Task: estimate the DFT (r2SCAN) result for β-strontium cyanamide.
Answer: field gradient Vzz (Sr) 5.94 ×10²¹ V/m², field gradient's asymmetry (Sr) 0.00, quadrupole coupling size (Sr) 43.8 MHz, highest NQR line (Sr) 7.30 MHz, field gradient Vzz (C) -4.19 ×10²¹ V/m² and field gradient's asymmetry (C) 0.00

Q: What does DFT (r2SCAN) give for Zr4AlN2 (Cmcm)?
A: The field gradient Vzz (Al) is 1.39 ×10²¹ V/m², the field gradient's asymmetry (Al) is 0.02, the quadrupole coupling size (Al) is 4.92 MHz, the highest NQR line (Al) is 1.48 MHz, the field gradient Vzz (N) is -1.02 ×10²¹ V/m² and the field gradient's asymmetry (N) is 0.81.